DFT results

three-step thermal Rh ALD (Rh(acac)3 → O2 → H2) on Rh(111), doses: 10 Pa for 2 s then 100 Pa for 10 s then 100 Pa for 10 s, with 5 s purges, acac: acetylacetonate by a mean-field microkinetic model on optB88-vdW//rev-vdW-DF2 (worse than guessing on published processes) (remark: this model missed its lab check; the model has no sink for the precursor's carbon, so any that stays limits growth; no growth of Rh; that may be false, as this functional puts deposition too far uphill) -> net Rh GPC at 100 °C 0.044 atoms/nm²